Calculated properties

r2SCAN gives a Ga atom (bonded to 5 O; to 4 O without the defect; 2.41 Å from the defect) at interstitial H (charge +1; as a hydroxyl; nearest metals Ga at 2.4 Å, In at 2.6 Å, Ga at 2.8 Å, Ga at 2.9 Å and Zn at 3.0 Å) in InGaZnO4 (amorphous) (remark: such values missed their lab check; a learned potential made the glass; includes a lasting rearrangement of the glass) a quadrupole coupling C_Q of ⁷¹Ga of 22.4 MHz and a field-gradient asymmetry η of 0.89.
LAK on r2SCAN geometries predicts that a Ga atom (bonded to 4 O at 1.80 to 1.94 Å) in amorphous oxide with a metal composition of In:Ga:Zn = 4:2:3 (defect-free, quenched sample 3) (remark: such values missed their lab check; a learned potential made the glass) has a quadrupole coupling C_Q of ⁷¹Ga of -22.9 MHz.
HSE06 on r2SCAN geometries predicts that a Ga atom (bonded to 4 O; 3.76 Å from the defect) at an O vacancy (charge +2; the missing O was bonded to 2 Ga and 1 Zn; nearest metals Zn at 2.1 Å, Ga at 2.7 Å, Ga at 2.9 Å, Ga at 3.3 Å and Ga at 3.3 Å) in amorphous oxide with a metal composition of In:Ga:Zn = 1:2:1 (remark: such values missed their lab check; a learned potential made the glass; includes a lasting rearrangement of the glass) has a quadrupole coupling C_Q of ⁷¹Ga of -10.8 MHz.
r2SCAN predicts that a Ga atom (bonded to 6 O at 1.88 to 2.15 Å) in a-InGaO (In:Ga = 1:5) (defect-free, quenched sample 1) (remark: such values missed their lab check; a learned potential made the glass) has a quadrupole coupling C_Q of ⁷¹Ga of 11.7 MHz and a field-gradient asymmetry η of 0.78.
LAK on r2SCAN geometries predicts that a Ga atom (bonded to 4 O; 3.74 Å from the defect) at an O vacancy holding one H (charge -1; as H on metal; the missing O was bonded to 2 Ga and 2 Zn; nearest metals Ga at 1.1 Å, Ga at 1.7 Å, Zn at 2.5 Å, Ga at 3.2 Å and Zn at 3.4 Å) in amorphous Ga-Zn oxide (Ga:Zn = 2:1) (remark: such values missed their lab check; a learned potential made the glass; metals trap two of the electrons, and in HSE06 such forms are almost never as stable as charge +1; includes a lasting rearrangement of the glass) has a quadrupole coupling C_Q of ⁷¹Ga of -18.7 MHz.
HSE06 on r2SCAN geometries predicts that a Ga atom (bonded to 5 O; 3.81 Å from the defect) at interstitial H (charge -1; as a hydroxyl; nearest metals Ga at 2.3 Å, Ga at 2.4 Å, Ga at 2.5 Å, In at 2.5 Å and In at 2.8 Å) in amorphous oxide with a metal composition of In:Ga:Zn = 2:3:1 (remark: such values missed their lab check; a learned potential made the glass; it may ionize in a larger cell; metals trap two of the electrons, and in HSE06 such forms are almost never as stable as charge +1) has a quadrupole coupling C_Q of ⁷¹Ga of 15.8 MHz.
LAK on r2SCAN geometries predicts that a Ga atom (bonded to 5 O; to 4 O without the defect; 3.51 Å from the defect) at an O vacancy holding one H (charge +1; as H on metal; the missing O was bonded to 1 Ga and 2 Zn; nearest metals Ga at 1.9 Å, Zn at 2.0 Å, Zn at 2.8 Å, Zn at 3.0 Å and Zn at 3.3 Å) in amorphous In-Ga-Zn oxide (In:Ga:Zn = 2:1:1) (remark: such values missed their lab check; a learned potential made the glass; the sign means little, as η is near 1) has a quadrupole coupling C_Q of ⁷¹Ga of -12.9 MHz.
LAK on r2SCAN geometries gives a Ga atom (with a share of the trapped electrons; neighbours O at 1.85, 1.89 and 1.92 Å; nearest metal Ga at 2.51 Å; 1.54 Å from the defect) at an O vacancy (charge 0; the missing O was bonded to 1 In and 2 Ga; nearest metals Ga at 1.5 Å, Ga at 1.6 Å, In at 2.7 Å, Zn at 3.3 Å and In at 3.5 Å) in amorphous In-Ga-Zn oxide (In:Ga:Zn = 1:3:2) (remark: such values missed their lab check; a learned potential made the glass) a quadrupole coupling C_Q of ⁷¹Ga of 23.7 MHz and a field-gradient asymmetry η of 0.81.
r2SCAN gives a Ga atom (bonded to 4 O at 1.83 to 1.92 Å) in amorphous In-Ga-Zn oxide (In:Ga:Zn = 1:3:6) (defect-free, quenched sample 4) (remark: such values missed their lab check; a learned potential made the glass) a quadrupole coupling C_Q of ⁷¹Ga of -11.0 MHz and a field-gradient asymmetry η of 0.55.
LAK on r2SCAN geometries predicts that a Ga atom (bonded to 5 O at 1.86 to 1.99 Å) in Ga2O3 (amorphous) (defect-free, quenched sample 1) (remark: such values missed their lab check; a learned potential made the glass; the sign means little, as η is near 1) has a quadrupole coupling C_Q of ⁷¹Ga of 21.7 MHz.
r2SCAN gives a Ga atom (neighbours O at 1.83, 1.89, 1.95 and 2.01 Å; H at 1.82 Å; nearest metal In at 3.03 Å; 1.82 Å from the defect) at interstitial H (charge -1; as H on metal; nearest metals Ga at 1.8 Å, In at 1.9 Å, Ga at 2.8 Å, In at 3.1 Å and In at 3.3 Å) in amorphous In-Ga-Zn oxide (In:Ga:Zn = 2:2:1) (remark: such values missed their lab check; a learned potential made the glass; usually not the lowest form at this charge) a quadrupole coupling C_Q of ⁷¹Ga of 10.8 MHz and a field-gradient asymmetry η of 0.73.
r2SCAN with semicore states predicts that a Ga atom (bonded to 4 O at 1.83 to 1.93 Å) in amorphous In-Ga-Zn oxide (In:Ga:Zn = 3:1:1) (defect-free, quenched sample 1) (remark: such values missed their lab check; a learned potential made the glass) has a quadrupole coupling C_Q of ⁷¹Ga of -18.4 MHz.
HSE06 on r2SCAN geometries predicts that a Ga atom (bonded to 4 O; 2.40 Å from the defect) at interstitial H (charge -1; as a hydroxyl; nearest metals Ga at 2.4 Å, Ga at 2.6 Å, Zn at 2.6 Å, In at 2.7 Å and In at 2.8 Å) in amorphous oxide with a metal composition of In:Ga:Zn = 5:1:3 (remark: such values missed their lab check; a learned potential made the glass; it may ionize in a larger cell; metals trap two of the electrons, and in HSE06 such forms are almost never as stable as charge +1; includes a lasting rearrangement of the glass) has a quadrupole coupling C_Q of ⁷¹Ga of 9.6 MHz.
r2SCAN gives a Ga atom (bonded to 4 O at 1.84 to 1.89 Å) in amorphous oxide with a metal composition of In:Ga:Zn = 3:1:2 (defect-free, quenched sample 2) (remark: such values missed their lab check; a learned potential made the glass) a quadrupole coupling C_Q of ⁷¹Ga of 27.6 MHz and a field-gradient asymmetry η of 0.11.
HSE06 on r2SCAN geometries gives a Ga atom (bonded to 4 O; 3.08 Å from the defect) at an O vacancy (charge +2; the missing O was bonded to 1 Ga and 3 Zn; nearest metals Zn at 2.2 Å, Zn at 2.4 Å, Ga at 2.4 Å, Zn at 2.6 Å and Ga at 3.1 Å) in amorphous oxide with a metal composition of In:Ga:Zn = 1:1:4 (remark: such values missed their lab check; a learned potential made the glass) a quadrupole coupling C_Q of ⁷¹Ga of 32.7 MHz.
r2SCAN gives a Ga atom (bonded to 6 O at 1.86 to 2.15 Å) in a-InGaO (In:Ga = 1:1) (defect-free, quenched sample 3) (remark: such values missed their lab check; a learned potential made the glass) a quadrupole coupling C_Q of ⁷¹Ga of -23.6 MHz and a field-gradient asymmetry η of 0.12.
LAK on r2SCAN geometries predicts that a Ga atom (bonded to 4 O at 1.78 to 1.97 Å) in amorphous Ga-Zn oxide (Ga:Zn = 1:2) (defect-free, quenched sample 2) (remark: such values missed their lab check; a learned potential made the glass; the sign means little, as η is near 1) has a quadrupole coupling C_Q of ⁷¹Ga of 27.3 MHz.